Calculated properties

AgIn2PS2 [#119] was studied in r²SCAN+rVV10, where its lattice thermal conductivity along the most conductive direction at 300 K (BTE, r2SCAN) equals 1.97 W/(m·K).